First-principles data

PET-OMAD-S (machine-learned potential) predicts that a Sr atom occupying a Mg lattice site in MgB4 (magnesium tetraboride) (Pnma) (site fraction 1/8) has a substitution energy of 0.03 eV.